Calculated properties

We ran r2SCAN meta-GGA on an O atom (bonded to 1 In and 2 Ga; 3.21 Å from the defect) at interstitial H (charge +1; as a hydroxyl; nearest metals In at 2.5 Å, In at 2.6 Å, In at 2.7 Å, Zn at 2.9 Å and Ga at 3.2 Å) in low-density a-InGaZnO₄ (ρ = 4.75 g/cm³) (remark: such values missed their lab check; a learned potential made the glass) and found that its ¹⁷O C_Q is 5.22 MHz and its electric field gradient asymmetry parameter is 0.42.